DFT-r2SCAN predicts that Co2Ni2AlSi7 [Fmm2, no. 42] has a formation enthalpy of -0.45 eV per atom.
SevenNet-l3i5 (machine-learned potential) predicts that Ru2CoNiSi8 [R3m, no. 160] has a formation enthalpy of -0.41 eV per atom.
DFT-PBE gives LaTiO2Te [P4/mmm] a formation enthalpy of -1.85 eV per atom.
DFT (LDA) predicts that In3As2Sb [P3m1, no. 156] has a formation enthalpy of -0.16 eV per atom.
AM05 predicts that Pb3In2O6 [I4/mmm, no. 139] (remark: doubtful: it includes the strain energy of another functional's geometry) has a formation enthalpy of -1.12 eV per atom.
BLYP gives VNbO2Se2 [Cmmm, no. 65] (remark: doubtful: it includes the strain energy of another functional's geometry) a formation enthalpy of -1.44 eV per atom.
DFT-PBEsol gives Ga3AlN2P2 [P3m1, no. 156] a formation enthalpy of -0.38 eV per atom.
DFT-PBE predicts that Mg6As2BiSb [Aem2, no. 39] has a formation enthalpy of -0.43 eV per atom.
PET-OMAD-S (machine-learned potential) gives PdSe [F-43m, no. 216] a formation enthalpy of -0.09 eV per atom.
DFT-r2SCAN gives GaAlO3 [R-3c, no. 167] (remark: doubtful: it includes the strain energy of another functional's geometry) a formation enthalpy of -2.62 eV per atom.
r²SCAN+rVV10 predicts that CdI2 [R-3m, no. 166] has a formation enthalpy of -0.98 eV per atom. When CdI2 (CdI2 type, P-3m1) is measured, the formation enthalpy is -204 kJ/mol.
DFT (LDA) gives Ni2CuSn [F-43m, no. 216] a formation enthalpy of -0.03 eV per atom.
PET-OMAD-S (machine-learned potential) predicts that Ge5Si3 [P3m1, no. 156] has a formation enthalpy of 0.01 eV per atom.
DFT-PBE gives Ca2HfO4 [Pbam, no. 55] a formation enthalpy of -3.28 eV per atom.
PET-OMat-S (machine-learned potential) gives In2ScAlN4 [Pm, no. 6] a formation enthalpy of -0.71 eV per atom.
r²SCAN+rVV10 gives SnWS4 [P-6m2, no. 187] a formation enthalpy of -0.51 eV per atom.
PBE+D3(BJ) gives MgHgBr4 [P-4m2, no. 115] a formation enthalpy of -1.15 eV per atom.
SevenNet-l3i5 (machine-learned potential) predicts that GaInBN3 [P3m1] has a formation enthalpy of -0.05 eV per atom.
DFT-r2SCAN predicts that VWO5 [I4mm, no. 107] has a formation enthalpy of -2.25 eV per atom.
DFT-PBE gives CdZn5S6 [P3m1, no. 156] a formation enthalpy of -0.80 eV per atom.
LAK gives Al2O3 [R3m, no. 160] (remark: doubtful: it includes the strain energy of another functional's geometry) a formation enthalpy of -3.24 eV per atom. Experimentally, Al2O3 (phase not stated) has a formation enthalpy of -1676 kJ/mol (298.15 K).
DFT-PBE gives TaVN2 [P-3m1, no. 164] a formation enthalpy of -0.96 eV per atom.
DFT (LDA) predicts that MgZnSe2 [R3m, no. 160] has a formation enthalpy of -0.93 eV per atom.
MACE-MPA-0+D3(BJ) (machine-learned potential) gives CdAl2SnO6 [P-3m1, no. 164] a formation enthalpy of -2.24 eV per atom.
MACE-MPA-0 (machine-learned potential) gives LaP3O8 [Cm] a formation enthalpy of -2.29 eV per atom.
DFT (LDA) predicts that VTi3O8 [C222, no. 21] (remark: doubtful: it includes the strain energy of another functional's geometry) has a formation enthalpy of -3.23 eV per atom.
DFT-PBEsol predicts that HfTi2VS8 [P2/m, no. 10] has a formation enthalpy of -1.19 eV per atom.
WC predicts that Zn2Mn3O8 [C2/m, no. 12] has a formation enthalpy of -1.87 eV per atom.
DFT-PBE predicts that Cd2CrO4 [I4/mmm, no. 139] has a formation enthalpy of -1.24 eV per atom.
PET-OMat-S (machine-learned potential) predicts that BN [P63/mmc, no. 194] (NiAs-type starting geometry) (remark: doubtful: it includes the strain energy of another functional's geometry) has a formation enthalpy of 0.54 eV per atom. As measured, BN (hexagonal, P63/mmc) has a formation enthalpy of -254.4 kJ/mol, or -1.318 eV/atom (298 K).
DFT-PBEsol gives LaSi2 [P4132, no. 213] a formation enthalpy of -0.52 eV per atom. As measured, LaSi2 (I41/amd) has a formation enthalpy of -44.4 kcal/mol (298 K).
PET-MAD-S 1.6 (machine-learned potential) predicts that In4GaAlP6 [Cm, no. 8] has a formation enthalpy of -0.44 eV per atom.